Relaxed structures from a DFT study of B on Al's site next to B on Al's site in AlN (P63mc)

They can include metastable forms, forms that only their symmetry keeps from distorting, and reference structures, such as a clean host or a free molecule. Many lattices were held, and may come from another functional. Learned potentials proposed many of the starting structures, and made any amorphous part.

A supercell with the defect (78 Al, 2 B and 80 N atoms, charge +1, net moment 1 μB), relaxed in HSE06:
160
Lattice="-12.4285 0 0 6.2142 -5.3817 9.9579 -1.5536 13.4542 0" pbc="T T T"
Al -12.477 1.739 0.01
Al -6.196 1.839 0.02
Al -3.13 1.795 0.002
Al -10.854 4.41 0.025
Al -7.721 4.495 0.013
Al -4.635 4.506 0.004
Al -1.538 4.466 0
Al -12.415 7.146 0.004
Al -9.331 7.183 0
Al -3.089 7.186 0
Al -10.923 9.897 0.008
Al -7.8 9.896 0
Al -4.664 9.868 0.001
Al -1.521 9.87 0.011
B -12.468 12.476 0.03
Al -9.453 12.63 0.028
Al -6.239 12.561 0.003
Al -3.08 12.557 0.002
B -8.896 2.048 0.184
N -9.25 1.839 1.651
N -12.43 12.544 1.676
N -7.783 -0.883 1.904
N -4.666 -0.896 1.902
N -1.555 -0.897 1.895
N -6.195 1.808 1.907
N -3.103 1.794 1.903
N 0.008 1.79 1.885
N -10.868 4.475 1.907
N -7.748 4.493 1.898
N -4.647 4.492 1.902
N -1.545 4.48 1.901
N -9.323 7.176 1.897
N -6.213 7.179 1.897
N -3.099 7.18 1.898
N 0.002 7.164 1.905
N -10.886 9.861 1.901
N -7.779 9.874 1.899
N -4.662 9.865 1.9
N -1.552 9.862 1.903
Al -10.844 0.881 2.333
Al -10.901 11.661 2.434
Al -1.541 11.668 2.435
Al -7.741 0.901 2.462
Al -4.648 0.892 2.503
Al -1.551 0.89 2.492
Al -9.307 3.61 2.464
Al -6.193 3.603 2.507
Al -3.101 3.589 2.499
Al 0.002 3.584 2.492
Al -10.873 6.278 2.494
Al -7.768 6.289 2.487
Al -4.651 6.288 2.49
Al -1.556 6.277 2.501
Al -9.328 8.971 2.489
Al -6.221 8.977 2.482
Al -3.109 8.971 2.495
Al -0.005 8.959 2.496
Al -7.775 11.664 2.488
Al -4.662 11.658 2.488
N -9.335 -1.788 4.345
N 1.589 0.894 4.271
N -6.214 -1.794 4.396
N -3.106 -1.802 4.394
N 0.013 -1.782 4.356
N -7.77 0.908 4.355
N -4.655 0.887 4.404
N -1.548 0.892 4.391
N -9.315 3.572 4.359
N -6.207 3.592 4.403
N -3.108 3.588 4.401
N -0.001 3.585 4.387
N -7.779 6.271 4.379
N -4.654 6.282 4.389
N -1.567 6.283 4.41
N 1.551 6.275 4.396
N -9.33 8.966 4.394
N -6.226 8.967 4.381
N -3.115 8.973 4.402
N -0.012 8.966 4.398
Al 1.56 -0.885 4.949
Al 0.021 1.783 4.94
Al -6.221 7.165 4.948
Al -7.776 -0.897 4.953
Al -4.653 -0.909 4.996
Al -1.552 -0.906 4.973
Al -9.318 1.788 4.965
Al -6.208 1.792 4.978
Al -3.102 1.794 4.987
Al -7.767 4.484 4.981
Al -4.656 4.496 4.997
Al -1.555 4.485 4.989
Al 1.556 4.478 4.971
Al -9.322 7.169 4.988
Al -3.119 7.186 5.011
Al -0.006 7.171 4.989
Al -7.775 9.859 4.979
Al -4.679 9.857 4.977
Al -1.562 9.874 4.975
Al 1.542 9.871 4.963
N -6.229 7.147 6.824
N -6.219 -3.612 6.892
N -3.157 -3.619 6.891
N -0.03 -3.583 6.896
N 3.091 -3.586 6.868
N -7.761 -0.907 6.863
N -4.637 -0.928 6.918
N -1.566 -0.919 6.895
N 1.557 -0.886 6.854
N -6.206 1.779 6.879
N -3.108 1.795 6.889
N 0.008 1.785 6.854
N 3.111 1.79 6.864
N -7.769 4.484 6.889
N -4.667 4.502 6.905
N -1.562 4.495 6.892
N 1.554 4.477 6.872
N -9.316 7.159 6.9
N -3.145 7.205 6.947
N -0.013 7.172 6.894
Al -6.24 8.894 7.447
Al -3.097 -1.856 7.496
Al -6.211 -1.816 7.464
Al 0.011 -1.783 7.464
Al 3.108 -1.792 7.457
Al -7.763 0.887 7.463
Al -4.651 0.878 7.476
Al -1.552 0.893 7.454
Al 1.558 0.903 7.467
Al -6.215 3.577 7.47
Al -3.116 3.595 7.476
Al -0.006 3.587 7.458
Al 3.108 3.588 7.468
Al -7.743 6.281 7.49
Al -4.719 6.297 7.508
Al -1.581 6.293 7.487
Al 1.547 6.271 7.471
Al -3.156 9.013 7.503
Al -0.017 8.971 7.461
Al 3.085 8.961 7.461
N -4.917 -4.907 9.362
N 1.517 -4.48 9.366
N 4.618 -4.496 9.36
N -6.185 -1.855 9.369
N 0.028 -1.771 9.366
N 3.115 -1.795 9.361
N -4.637 0.834 9.379
N -1.563 0.89 9.362
N 1.56 0.917 9.365
N 4.671 0.878 9.364
N -6.213 3.56 9.369
N -3.141 3.616 9.376
N -0.021 3.606 9.365
N 3.122 3.611 9.368
N -7.621 6.339 9.432
N -1.644 6.34 9.389
N 1.556 6.282 9.374
N -4.87 6.382 9.441
N -1.718 -4.302 9.473
N -3.039 -2.013 9.472
Al -0.003 1.807 9.956
